First-principles data

Task: estimate the v2-sregTM result for tetragonal Ru2CuAl3(100) surface in P4/nmm (8.5 Å thick film).
Answer: density of states within about 0.2 eV of the Fermi energy 0.489 states/eV per atom